DFT results

Compound; Case; Theory; Remark; Result
pristine InAs(110) surface; reaction InMe3 → InMe2* + Me* (dissociative adsorption), surface supercell of 1.57 nm²; r2SCAN+rVV10; -; "formed In-As bond length in the final state (FS) 2.61 angstrom; formed C-In bond length in the final state (FS) 2.17 angstrom"
gas-phase protolysis WHCp2Cl + HCl → WCp2Cl2 + H2; -; ωB97M-V//ωB97X-D3(BJ); this method missed its lab check on transition metals' reaction enthalpies; "ΔH_rxn at 298 K -41.8 kJ mol⁻¹; ΔGr at 1 bar and 100 °C -29.1 kJ mol⁻¹; ΔGr at 1 bar and 200 °C -26.0 kJ mol⁻¹; ΔGr at 1 bar and 300 °C -23.1 kJ mol⁻¹; ΔGr at 1 bar and 400 °C -20.3 kJ mol⁻¹"
indium on the hafnium site near the interface of a-HfO2 on a-InGa3Zn2O8; 7-coordinated site (all O) in amorphous HfO2, 5.7 Å away from interface 1; DFT-HSE06; "one site in one model; a metastable level; involves a charge at which the stack's own anions bond to each other; this method missed its lab check"; "trap energy ET − EV for the +1/0 transition, with respect to the a-InGa3Zn2O8 valence band 2.12 eV; conduction band minimum of amorphous InGa3Zn2O8 minus the (+1/0) charge transition level 0.74 eV; trap energy ET − EV for the +1/0 transition, with respect to the a-HfO2 valence band 1.60 eV; conduction band minimum of amorphous HfO2 minus the (+1/0) charge transition level 3.95 eV"
AlN (000-1) face covered with adsorbed hydrogen; reaction GaH(g) + H* → GaH2* (insertion in a surface bond) at a surface N atom, θ_H = 0.75 ML, cell area 1.00 nm²; HSE06-D3(BJ)//r2SCAN+rVV10; not checked against measurements; "Ea from the adsorbed state 1.41 eV; apparent barrier referenced to separated reactants -0.22 eV; reverse barrier 1.58 eV"